First-principles data

When a (001) slab of PbZrO$_{3}$ (Pbam) is calculated with r2SCAN, the E$_{surf}$ is 0.81 J m⁻².
When a (001) slab of Rb$_{2}$TeS$_{2}$ (Cmc2$_{1}$) is calculated with r2SCAN+rVV10, the E$_{surf}$ is 0.31 J m⁻².
When the (110) surface of Zn2PI (Pna21) is calculated with r2SCAN+rVV10, the E$_{surf}$ is 0.53 J m⁻².
We ran PBEsol on a (112) slab of HfZrGa$_{6}$ (I4mm) and found that its E$_{surf}$ is 1.40 J m⁻².
We ran r2SCAN on the (103) surface of MgZnS2 (I-42d) and found that its E$_{surf}$ is 0.74 J m⁻².
When the (101) surface of BeZnSnGeAs4 (I-4) is calculated with r2SCAN (remark: may be polar), the E$_{surf}$ is 0.89 J m⁻².
When a (012) slab of (ClF$_{2}$)(PF$_{6}$) (Pcca) is calculated with r2SCAN+rVV10, the E$_{surf}$ is 0.20 J m⁻².
When a (11$\bar{1}$) slab of TaSb$_{3}$O$_{8}$ (P$\bar{1}$) is calculated with r2SCAN+rVV10, the E$_{surf}$ is 0.80 J m⁻².
When a (112) slab of CaIrSi$_{3}$ (I4mm) is calculated with r2SCAN, the E$_{surf}$ is 1.25 J m⁻².
We ran r2SCAN on a (11$\bar{2}$2) slab of Hf$_{6}$O (P$\bar{3}$1c) and found that its E$_{surf}$ is 1.96 J m⁻².
We ran r2SCAN+rVV10 on a (100) slab of NF$_{3}$ (P2$_{1}$3) and found that its E$_{surf}$ is 0.08 J m⁻².
We ran r2SCAN on a (11$\bar{2}$0) slab of MgBe$_{3}$GeN$_{4}$ (P3m1) and found that its E$_{surf}$ is 1.88 J m⁻².